First-principles data

r2SCAN run on Co₂MnAl (space group Fm-3m, no. 225) finished: per-atom electron population of the occupied Co(3d) states = 8.0, cobalt 3d band centre (filled states only, Fermi level at zero) = -1.62 eV, per-atom electron population of the occupied Mn(3d) states = 5.8, manganese 3d band centre (filled states only, Fermi level at zero) = -2.12 eV, per-atom electron population of the occupied Al(3p) states = 2.6, aluminum 3p band centre (filled states only, Fermi level at zero) = -3.45 eV
r2SCAN run on LaMn₂AsN₂ (space group P2₁/m, no. 11) finished: d(log moment)/d(log volume) = 0.48, bulk modulus = 81.7 GPa
r2SCAN run on Sr₂Au₆InAl (space group C2/m, no. 12) finished: per-atom electron population of the occupied Au(5d) states = 9.7, gold 5d band centre (filled states only, Fermi level at zero) = -4.73 eV, per-atom electron population of the occupied In(5s) states = 1.5, indium 5s band centre (filled states only, Fermi level at zero) = -5.94 eV, per-atom electron population of the occupied In(5p) states = 2.7, indium 5p band centre (filled states only, Fermi level at zero) = -2.96 eV
r2SCAN+U run on CdV3O7 (space group Pnma) finished: per-atom electron population of the occupied Cd(4d) states = 9.9, DOS-weighted average of E − E_VBM over occupied Cd 4d states = -7.75 eV, per-atom electron population of the occupied V(3d) states = 3.0, DOS-weighted average of E − E_VBM over occupied V 3d states = -3.40 eV, per-atom electron population of the occupied O(2p) states = 4.9, DOS-weighted average of E − E_VBM over occupied O 2p states = -3.95 eV
r2SCAN shifted to the HSE06 gap run on KMnTiSe₃ (space group P-1, no. 2) finished: refractive index in the long-wavelength limit = 2.61, optical dielectric constant = 6.82, 589 nm refractive index = 2.75, optical anisotropy Δn in the long-wavelength limit = 0.463, birefringence at 589 nm = 0.577, lowest photon energy with direct absorption coefficient α_dir ≥ 1 μm⁻¹ = 1.71 eV
r2SCAN+rVV10 run on CuInHfTe₃ (space group Pnma, no. 62) finished: electric field gradient Vzz at Cu = 2.24 ×10²¹ V/m², asymmetry parameter η of the Cu EFG tensor = 0.07, absolute value of the nuclear quadrupole coupling constant of copper = 11.9 MHz, highest pure quadrupole resonance frequency of copper = 5.97 MHz, electric field gradient Vzz at In = 3.70 ×10²¹ V/m², asymmetry parameter η of the In EFG tensor = 0.32
HSE06 run on PtB₂S₄O₁₆ (space group P-1, no. 2) finished: computed direct band gap = 4.48 eV, computed electronic band gap Eg with SOC included = 4.30 eV, computed spin-orbit-corrected direct band-gap energy = 4.30 eV
r2SCAN run on Rb2Sr(TeO3)2 (space group R-3m) finished: computed direct band gap = 4.04 eV, computed electronic band gap Eg with SOC included = 3.99 eV